At the r2SCAN+rVV10 with HSE06 band edges level, a WC-type molybdenum phosphide (0001) contact on hexagonal molybdenum disulfide (0001) (remark: this method failed a lab check: a barrier's change between two metals on one substrate) shows an Ec − EF at the interface of 0.570 eV and an EF − Ev at the interface of 0.876 eV.